G0W0@ωB97X-D3(BJ)//ωB97X-D3(BJ) run on gaseous NbI3, name: niobium triiodide (remark: not checked against measurements) finished: IE of occupied level 13, numbered from the top with degenerate levels merged = 21.3 eV
G0W0@ωB97X-D3(BJ)//ωB97X-D3(BJ) run on gaseous CCl2Br, name: bromodichloromethyl radical (remark: not checked against measurements) finished: IE of occupied level 13, numbered from the top with degenerate levels merged = 20.1 eV, IE of occupied level 14, numbered from the top with degenerate levels merged = 25.4 eV, IE of occupied level 15, numbered from the top with degenerate levels merged = 26.2 eV, IE of occupied level 16, numbered from the top with degenerate levels merged = 28.7 eV
G0W0@ωB97X-D3(BJ)//ωB97X-D3(BJ) run on gaseous CoBr(CO), name: bromo(carbonyl)cobalt (remark: not checked against measurements) finished: IE of occupied level 13, numbered from the top with degenerate levels merged = 17.2 eV, IE of occupied level 14, numbered from the top with degenerate levels merged = 20.3 eV, IE of occupied level 15, numbered from the top with degenerate levels merged = 22.6 eV, IE of occupied level 16, numbered from the top with degenerate levels merged = 36.2 eV
G0W0@ωB97X-D3(BJ)//ωB97X-D3(BJ) run on gaseous MoClBr, name: bromochloromolybdenum (remark: not checked against measurements) finished: IE of occupied level 13, numbered from the top with degenerate levels merged = 23.6 eV, IE of occupied level 14, numbered from the top with degenerate levels merged = 24.4 eV